Computed values

Within r²SCAN, hexagonal Cu₂SrSi (P6₃/mmc) (on the lattice of CaCu2Si) is found to have an e-ph resistivity at 300 K (I ∥ ab) of 9.301 μΩ cm, a phonon contribution to the c-axis resistivity at 300 K of 34.28 μΩ cm, an electron-phonon coupling strength λ of 0.271 and an electronic mean free path at T = 300 K of 13.47 nm.

orthorhombic Au₂Nb₃Ta (Amm2) was studied in vdW-DF-cx, where its density of states N(E) averaged over approximately EF ± 0.2 eV equals 0.641 states/eV per atom.

Within HSE06+BSE, tetragonal ZnMg₄O₅ (I4/m) is found to have a BSE refractive index at 589 nm of 1.838.

VIrPd (P63/mmc) (on the lattice of VIrCo) was studied in HSE06 (remark: without LO-TO splitting), where its highest-frequency Γ mode without LO–TO splitting equals 366 cm^-1.